First-principles data

optB88-vdW//rev-vdW-DF2 run on an adlayer of CHC on Ni(111), 0.85 nm² cell (remark: not checked against measurements) finished: average formation energy per adsorbate at a coverage of 1.2 nm⁻², relative to gas-phase CH₄ and H₂ = 2.61 eV, average formation energy per adsorbate at a coverage of 2.4 nm⁻², relative to gas-phase CH₄ and H₂ = 2.61 eV, average formation energy per adsorbate at a coverage of 3.5 nm⁻², relative to gas-phase CH₄ and H₂ = 2.66 eV, average formation energy per adsorbate at a coverage of 4.7 nm⁻², relative to gas-phase CH₄ and H₂ = 2.71 eV, average formation energy per adsorbate at a coverage of 5.9 nm⁻², relative to gas-phase CH₄ and H₂ = 2.93 eV, average formation energy per adsorbate at a coverage of 7.1 nm⁻², relative to gas-phase CH₄ and H₂ = 3.07 eV
CCSD(T)//ωB97X-D3(BJ) run on gas-phase dissociative ionization e⁻ + SiMe2(vinyl) → SiMe2 + C2H3⁺ + 2 e⁻ (remark: not checked against measurements) finished: 0 K thermochemical threshold energy = 11.70 eV
r²SCAN-D4//ωB97X-D3(BJ) run on gaseous ReCl3, name: rhenium trichloride (remark: not checked against measurements; a ground state's spin is unsure; the ion may have a lower form) finished: adiabatic EA = 2.27 eV, vertical photodetachment energy of the anion = 2.90 eV
r²SCAN+rVV10 run on cubic rocksalt (B1) AlN with 16.7% yttrium substitution on the cation sublattice, stress-free, Al₄₀Y₈N₄₈ SQS supercell, one configuration finished: effective coordination number of Al = 5.5, average length of bonds to Al = 2.050 Å, effective coordination number of Y = 5.8, average length of bonds to Y = 2.259 Å, effective coordination number of N = 5.4, average length of bonds to N = 2.073 Å